elementary step CCHCHCHCHO* + O* → CCHCHCHCO* + OH* on Ni(111) | harmonic transition-state theory on optB88-vdW//rev-vdW-DF2 (remark: the same calculation in rev-vdW-DF2 missed its lab check on barriers) | log10 of the forward rate constant in site⁻¹ s⁻¹ at 200 °C and unit coverages -1.3 | log10 of the forward rate constant in site⁻¹ s⁻¹ at 300 °C and unit coverages 1.3 | log10 of the forward rate constant in site⁻¹ s⁻¹ at 400 °C and unit coverages 3.2 | log10 of the reverse rate constant in s⁻¹ at 300 °C, per site at unit coverages 0.4
H loss from adsorbed Mo(NH2)Cl to give Mo(NH)Cl* and H* on β-Mo2N(001) with Mo/N termination | harmonic transition-state theory on optB88-vdW//rev-vdW-DF2 (remark: the same calculation in rev-vdW-DF2 missed its lab check on barriers; the program warned about an electronic state) | log10(kf/s⁻¹) at 200 °C 2.0 | log10(kf/s⁻¹) at 300 °C 4.0 | log10(kf/s⁻¹) at 400 °C 5.4
surface reaction CF2C(O)O_ads → CFC(O)O_ads + F_ads on single-crystal Rh(211) | harmonic transition-state theory on r2SCAN+rVV10//rev-vdW-DF2 (remark: the same calculation in rev-vdW-DF2 missed its lab check on barriers; the slab's lower magnetic state isn't used) | log10(kf/s⁻¹) at 200 °C 5.3 | log10(kf/s⁻¹) at 300 °C 6.7 | log10(kf/s⁻¹) at 400 °C 7.6 | log10 of the reverse rate constant in s⁻¹ at 300 °C, per site at unit coverages -0.6
the reaction Ru(C2H5)Cp(CO)2* + O* → Ru(CH3CH)Cp(CO)2* + OH* on Ru(10-15) | harmonic transition-state theory on RPBE//rev-vdW-DF2 | log10 of the forward rate constant in site⁻¹ s⁻¹ at 200 °C and unit coverages -7.4 | log10 of the forward rate constant in site⁻¹ s⁻¹ at 300 °C and unit coverages -3.8 | log10 of the forward rate constant in site⁻¹ s⁻¹ at 400 °C and unit coverages -1.2 | log10 of the reverse rate constant in s⁻¹ at 300 °C, per site at unit coverages -6.5
reaction Mo((CH3)3CN)2(N(CH3)2)2* → Mo((CH3)3CN)2(N(CH3)2)* + N(CH3)2* on Mo(110) | harmonic transition-state theory on RPBE//rev-vdW-DF2 | log10(kf/s⁻¹) at 200 °C 6.5 | log10(kf/s⁻¹) at 300 °C 7.7 | log10(kf/s⁻¹) at 400 °C 8.5 | log10 of the reverse rate constant in s⁻¹ at 300 °C, per site at unit coverages -3.6 | base-10 logarithm of the reactive sticking coefficient at 300 °C -11.9
cleavage of adsorbed SiH2SiH2 into 2 surface-bound SiH2 fragments on the Si-terminated (210) facet of TiSi (unit cell with b < c < a) | harmonic transition-state theory on optB88-vdW//rev-vdW-DF2 (remark: the same calculation in rev-vdW-DF2 missed its lab check on barriers; the saddle has no imaginary mode on a rigid slab) | log10(kf/s⁻¹) at 200 °C 4.9 | log10(kf/s⁻¹) at 300 °C 6.3 | log10(kf/s⁻¹) at 400 °C 7.4 | log10 of the reverse rate constant in s⁻¹ at 300 °C, per site at unit coverages 9.2
H loss from cyclo[C(CH2CH3)(SiH3)CHCHCHCH]* to the surface, giving cyclo[C(CH2CH3)(SiH2)CHCHCHCH]* + H*, on Ni/Si-terminated NiSi(111) | harmonic transition-state theory on r2SCAN+rVV10//rev-vdW-DF2 (remark: the same calculation in rev-vdW-DF2 missed its lab check on barriers; no saddle, as the path falls straight to the products) | log10(kf/s⁻¹) at 200 °C 12.0 | log10(kf/s⁻¹) at 300 °C 12.2 | log10(kf/s⁻¹) at 400 °C 12.2 | log10 of the reverse rate constant in s⁻¹ at 300 °C, per site at unit coverages 4.0 | base-10 logarithm of the reactive sticking coefficient at 300 °C 0.0
dissociation of adsorbed H2O into adsorbed OH and adsorbed H on the Si-terminated (021) surface of C49-TiSi2 (indexed with a < c < b) | harmonic transition-state theory on rev-vdW-DF2 (remark: this method missed its lab check on barriers; the surface itself rearranges) | log10(kf/s⁻¹) at 200 °C 11.3 | log10(kf/s⁻¹) at 300 °C 11.3 | log10(kf/s⁻¹) at 400 °C 11.4 | log10 of the reverse rate constant in s⁻¹ at 300 °C, per site at unit coverages -0.2 | base-10 logarithm of the reactive sticking coefficient at 300 °C -0.9